compound & space group & theory & calculated E$_{gap}$ [eV] \\
\hline
Zr$_{4}$RhSi$_{4}$ & C2/m, monoclinic & r2SCAN & 0.00 \\